Calculated properties

| Formula | System | Functional | Shortest Hf–OH2 bond length [Å] | Longest Hf–OH2 bond length [Å] |
|---|---|---|---|---|
| water-solvated [Hf(H2O)8]⁴⁺ cation | square antiprismatic, spin multiplicity 1 | B3LYP-D4/C-PCM with no outer waters | 2.205 | 2.238 |